formula	symmetry	case	functional	remark	substitutional energy [eV]
NaGeSbO₅	C2/c, No. 15	Sn atom occupying a Ge lattice site, 1-in-6 replacement	PET-OMat-S (machine-learned potential)	-	1.11
Al₇Ag	Fm3̄m, No. 225	Li atom occupying an Ag lattice site, 1-in-4 replacement	WC	doubtful: it includes the strain energy of another functional's geometry	-0.18
ordered Mg₀.₅Zn₀.₅Zr₂	P4/mmm, No. 123	Hf atom occupying a Zr lattice site (next to 4 Mg and 8 Zr), 1-in-16 replacement	PBEsol	-	0.09
Ga₂S₂Te	I4₁md, No. 109	Li atom occupying a Ga lattice site, 1-in-12 replacement	HSE06	doubtful: it includes the strain energy of another functional's geometry	0.50
CuPd₃Ba₈	R3̄m, No. 166	In atom occupying a Pd lattice site, 1-in-6 replacement	rev-vdW-DF2	doubtful: it includes the strain energy of another functional's geometry	1.33
PtSn₃S₄Se₄	Pm, No. 6	Bi atom occupying a Sn lattice site (next to 3 S and 3 Se), 1-in-6 replacement	PET-OMat-S+D3(BJ) (machine-learned potential)	-	1.28
Si4CGe3	P-4m2	P substituting for Ge (site 1 of 2), 1 in 12	HSE06	doubtful: it includes the strain energy of another functional's geometry	-0.31
MgZn7S7Te	P1	Sb substituting for Zn (site 3 of 7), 1 in 14	r2SCAN+SOC	doubtful: it includes the strain energy of another functional's geometry	3.47
zincblende cadmium sulfide	-	Gd atom occupying a Cd lattice site, 1-in-16 replacement	HSE06	doubtful: it includes the strain energy of another functional's geometry	-1.39
WSTe	F4̄3m, No. 216	Br atom occupying a S lattice site, 1-in-16 replacement	r2SCAN	doubtful: the cells may differ in a second way, such as a distortion that only some of them made, so their differences needn't come from the stated change	0.90
ordered Sn₀.₃Ge₀.₄Si₀.₃	Imm2, No. 44	B atom occupying a Sn lattice site (site 2 of 3), 1-in-9 replacement	PET-OMat-S (machine-learned potential)	-	0.52
Ti₂Ge	I4/mcm, No. 140	In atom occupying a Ge lattice site, 1-in-8 replacement	PBEsol	-	2.36
GaIr₂YSi	P4/nmm, No. 129	Sc atom occupying an Y lattice site, 1-in-8 replacement	BEEF-vdW	doubtful: it includes the strain energy of another functional's geometry	0.39
CuLaCa₂	P4mm, No. 99	Au atom occupying a Cu lattice site, 1-in-8 replacement	PBEsol	-	-1.45
Sn₂TaS₃Se₃	P3m1, No. 156	As atom occupying a Se lattice site (site 1 of 3), 1-in-12 replacement	HSE06+D3(BJ)	-	1.77
KMnCl3	I4/mcm	O substituting for Cl (2-fold site), 1 in 24	r2SCAN	-	1.15
CuY₅Te₄	I4/m, No. 87	Au atom occupying a Cu lattice site, 1-in-4 replacement	MACE-MPA-0 (machine-learned potential)	-	-1.35
MoSi2-type Ti2Pd	I4/mmm	Cd substituting for Ti, 1 in 18	r2SCAN+D3(BJ)+SOC	doubtful: it includes the strain energy of another functional's geometry	0.92
trigonal silver fulminate (AgNCO)	R-3	Hg substituting for Ag, 1 in 6	r2SCAN	-	1.04
sodium tetrathiotantalate (Na₃TaS₄)	I4̄2m, No. 121	Nb atom occupying a Ta lattice site, 1-in-5 replacement	PBEsol	-	0.24
Nb3Mo5	Im-3m	Ti substituting for Nb, 1 in 12	r2SCAN+SOC	doubtful: it includes the strain energy of another functional's geometry	-0.05
L12 Mn3Ge	Pm-3m	Sn substituting for Mn, 1 in 24	r2SCAN+rVV10	-	1.00
Hg₄Cd₃Te₇	Cm, No. 8	Ag atom occupying a Hg lattice site (site 2 of 4), 1-in-8 replacement	LDA	doubtful: it includes the strain energy of another functional's geometry	0.80
InMg₃	P6₃/mmc, No. 194	Sn atom occupying an In lattice site, 1-in-12 replacement	HSE06	doubtful	-0.09
Ti2PtNiGe2	P-4m2	Si substituting for Ge, 1 in 8	HSE06	-	-0.21
Zn₅PtY₂	P2₁/m, No. 11	Au atom occupying a Zn lattice site (9-fold site), 1-in-20 replacement	SevenNet-l3i5 (machine-learned potential)	-	-0.40
HfAu2In	Fm-3m	Cd substituting for In, 1 in 8	r2SCAN+SOC	doubtful: it includes the strain energy of another functional's geometry	-0.24
InNi₅P	P4/mmm, No. 123	Co atom occupying a Ni lattice site (12-fold site), 1-in-20 replacement	HSE06	-	1.47
NiAs-type palladium monotelluride	-	W atom occupying a Pd lattice site, 1-in-16 replacement	vdW-DF3-opt1	-	2.15
Mo₇W₅	P2/m, No. 10	vanadium atom occupying a Mo lattice site (site 4 of 4), 1-in-14 replacement	MACE-MPA-0 (machine-learned potential)	-	-0.52
Ti3VC3	Cmcm	Ta substituting for Ti (site 2 of 2), 1 in 12	r2SCAN	-	0.07
Al₅Au₇	C2/m, No. 12	Hg atom occupying an Al lattice site (12-fold site), 1-in-15 replacement	PET-OMat-S (machine-learned potential)	-	1.19